[GGA-PBE] Li2Ni11CdBi7 intermetallic (space group No. 6): largest local magnetic moment (spin contribution) = 0.000 Bohr magnetons